formula	symmetry	case	method	remark	result
amorphous 1:1:2 indium-gallium-zinc oxide	-	Zn atom (neighbours O at 2.00, 2.07, 2.15 and 2.34 Å; H at 1.64 Å; nearest metal In at 3.02 Å; 1.64 Å from the defect) at an O vacancy holding one H (charge -1; as H on metal; the missing O was bonded to 1 In and 3 Zn; nearest metals Zn at 1.7 Å, In at 1.8 Å, Zn at 2.2 Å, Zn at 2.5 Å and Zn at 3.5 Å)	r²SCAN ΔSCF	not checked against measurements; a learned potential made the glass; it may ionize in a larger cell; metals trap two of the electrons, and in HSE06 such forms are almost never as stable as charge +1; without the cell's charged background, about 0.2 eV higher per unit of positive charge	XPS chemical shift ΔEb of the Zn 2p level relative to its mean in the defect-free film 0.06 eV
amorphous 1:3:6 indium-gallium-zinc oxide	-	Zn atom (bonded to 3 O; to 4 O without the defect; 1.72 Å from the defect) at an O vacancy with one H 2.9 Å away (charge -1; as H on metal; the missing O was bonded to 1 Ga and 3 Zn; the metals nearest to the vacant site are Zn at 1.7 Å, Ga at 1.7 Å, Zn at 1.7 Å, Zn at 2.6 Å and Zn at 2.9 Å)	LAK on r²SCAN geometries	such values missed their lab check; a learned potential made the glass; metals trap two of the electrons, and in HSE06 such forms are almost never as stable as charge +1	electric quadrupole interaction constant C_Q(⁶⁷Zn) 14.5 MHz
slab model of the orthorhombic Pca21 ZrO2 (101) surface (free-standing, 8 cation layers)	-	polar axis along c, 4 H2O adsorbed on each surface per 37 Å² cell	r²SCAN+rVV10	not checked against measurements; includes the effect of the field from its faces' net charge; it may have no barrier to the lower form; only metastable	energy relative to the most stable structure found for this film 90 meV per cation
β-Si3N4(10-10) with 4.5 NH2/nm² and 4.5 NH/nm²	-	band of the rock of CH3 bonded to Si (the highest in wavenumber of 3 such; 3 modes per cell) at the reacting site after the step N-H* + SiMe3(NMe2) → N-SiMe3* + HNMe2, cell area 1.3 nm²	PBEsol	not checked against measurements; the product may have lower forms	out-of-plane IR intensity per cell 57 km/mol
MoC	P-6m2	dissolved Zr, rich limits set by the pure elements or spontaneous vacancies, ignoring other compounds	r2SCAN	this method missed its lab check	Q (V_Mo mechanism, equilibrium, Mo-rich, from the most stable site) 8.48 eV; activation energy for Mo-vacancy-mediated diffusion at equilibrium under C-rich conditions, referenced to the most stable site 8.05 eV
rock-salt magnesium oxide	-	Zr on the Mg site (ZrMg), charge 0, spin 1, about D4h symmetry, nucleus: O with 6 Mg at 2.09 to 2.11 Å, 4.71 Å from the atom with the most spin, mean of 8 alike	r²SCAN on HSE06 geometries	in a test radical the isotropic part was over 25% off the all-electron value	¹⁷O hyperfine coupling (Axx + Ayy + Azz)/3 -0.74 MHz; ¹⁷O anisotropic HFCC A_aniso (A∥ = A_iso + 2A_aniso) -0.14 MHz
3R-molybdenum disulfide	-	Li on the Mo site (LiMo)	r²SCAN+rVV10 with HSE06 band edges	a charge may not be stable	lower end of the stable charge-state range -3 e
elementary step CH3CH2OH* → CH3CHOH* + H* on Mo(110) precovered with 2.3 cyclopentadienyl groups per nm²	-	surface cell area 1.75 nm²	rev-vdW-DF2	this method missed its lab check on clean surfaces' barriers; any barrier to entering the layer is left out	TS energy vs. gas-phase reactant 0.02 eV